Calculated properties

Formula & Symmetry & Method & Mass per unit volume [g cm⁻³] & Cohesive energy (E$_{coh}$) [eV per atom] \\
\hline
Zn3Be2O5 & Pna21 & r2SCAN meta-GGA & 5.13 & 4.75 \\